Computed values

Formula & Symmetry & System & Theory & Remark & Result \\
\hline
a-SiO2 on monolayer MoS2 & - & Mo atom (bonded to 5 S at 2.35 to 2.39 Å; 2.4 Å from the defect's centre; 3.0 Å into the monolayer MoS2 from the other interface) at an S vacancy (charge -1; spin moment 1 μB; 1.5 Å into the monolayer MoS2 from the interface) in a stack & HSE06 ΔSCF on HSE06+D3(BJ) geometries & atoms' shifts narrowly missed their lab check; one small model of the interface; the mean of any spin-split line; includes a wider rearrangement of the stack; atoms move off their sites & ΔBE (Mo 3d, same atom, with defect minus without) -0.79 eV \\
monoclinic HfO2(010) between Mo(110) electrodes with 5.6 more O per nm² & - & Mo atom (bonded to 1 O at 2.03 Å, 8 Mo at 2.51 to 3.23 Å and 1 Y at 3.56 Å; bonded to the added Y; in the electrode's outer plane) at Y on Hf's site (3.0 Å into the monoclinic HfO2(010) from the electrode's outer plane) in a stack & LAK ΔSCF on r2SCAN geometries & atoms' shifts narrowly missed their lab check; one small model of the interface; atoms move off their sites & ΔBE (Mo 3d, same atom, with defect minus without) -0.12 eV \\
2H-WSe2 & P63/mmc & Mo on W's site next to interstitial H, 2H polytype, at the measured lattice, charge +1, atom: Mo with 6 Se at 2.52 to 2.53 Å, part of the defect & PBEsol ΔSCF on r2SCAN geometries & such values missed their lab check, which had only other elements & Mo 3d binding energy minus that of molybdenum substituting for tungsten in charge state 0 0.33 eV \\